DFT results

Q: What does DFT (r2SCAN) give for monoclinic SrWO₄ [P2₁/c]?
A: The elastic constant (C44) is 23.0 GPa, the elastic constant (C55) is 12.0 GPa, the elastic constant (C66) is 17.6 GPa, the elastic constant (C15) is 4.2 GPa, the elastic constant (C25) is -2.0 GPa and the elastic constant (C35) is 0.9 GPa.

Q: What does DFT (r2SCAN) give for tetragonal Sc₂Rh₅ZnB₂ [P4/mbm]?
A: The elastic constant (C11) is 310 GPa, the elastic constant (C12) is 150 GPa, the elastic constant (C13) is 155 GPa, the elastic constant (C33) is 303 GPa, the elastic constant (C44) is 95.5 GPa and the elastic constant (C66) is 110 GPa.

Q: What does DFT (r2SCAN) give for monoclinic La₄Pd₂Sn₅ [C2/m]?
A: The elastic constant (C44) is 47.9 GPa, the elastic constant (C55) is 38.9 GPa, the elastic constant (C66) is 26.4 GPa, the elastic constant (C15) is 1.6 GPa, the elastic constant (C25) is 1.0 GPa and the elastic constant (C35) is -2.2 GPa.

Q: What does DFT (r2SCAN) give for Mn2GaV2Se8 [Imm2]?
A: The elastic constant (C44) is 32.7 GPa, the elastic constant (C55) is 32.0 GPa and the elastic constant (C66) is 15.8 GPa.

Task: estimate the r²SCAN+U result for triclinic Cu₂Mn(AsO₄)₂ [P-1].
Answer: elastic constant (C45) -1.1 GPa, elastic constant (C46) 2.1 GPa and elastic constant (C56) 5.1 GPa

Q: What does DFT (r2SCAN) give for La3Ni2Ga2 [Pbcm]?
A: The elastic constant (C44) is 34.7 GPa, the elastic constant (C55) is 23.8 GPa and the elastic constant (C66) is 29.0 GPa.

Q: What does r²SCAN+rVV10 give for orthorhombic Rb₃GaSb₂ [Ibam]?
A: The elastic constant (C44) is 6.8 GPa, the elastic constant (C55) is 8.9 GPa and the elastic constant (C66) is 8.7 GPa.

Q: What does DFT (r2SCAN) give for Sr4AlNbO8 [P21/c]?
A: The elastic constant (C46) is -1.0 GPa.

Q: What does r²SCAN+rVV10 give for triclinic C₁₆H₂₀CuN₄O₆ [P-1]?
A: The elastic constant (C24) is 1.3 GPa, the elastic constant (C25) is -5.4 GPa, the elastic constant (C26) is 5.3 GPa, the elastic constant (C34) is 12.4 GPa, the elastic constant (C35) is -33.7 GPa and the elastic constant (C36) is -8.1 GPa.

Task: estimate the DFT (r2SCAN) result for BaCoZn2Ge [P4/mmm].
Answer: elastic constant (C11) 162 GPa, elastic constant (C12) 17.0 GPa, elastic constant (C13) 15.8 GPa, elastic constant (C33) 180 GPa, elastic constant (C44) 23.4 GPa and elastic constant (C66) 24.3 GPa

Task: estimate the r²SCAN+U result for triclinic Mn₃Fe₄V₆O₂₄ [P-1].
Answer: elastic constant (C11) 212 GPa, elastic constant (C12) 71.8 GPa, elastic constant (C13) 71.2 GPa, elastic constant (C22) 155 GPa, elastic constant (C23) 67.4 GPa and elastic constant (C33) 136 GPa

Q: What does DFT (r2SCAN) give for monoclinic Pd₈As₂Te [C2/m]?
A: The elastic constant (C44) is 32.5 GPa, the elastic constant (C55) is 24.9 GPa, the elastic constant (C66) is 52.6 GPa, the elastic constant (C15) is -13.7 GPa, the elastic constant (C25) is 9.7 GPa and the elastic constant (C35) is -4.5 GPa.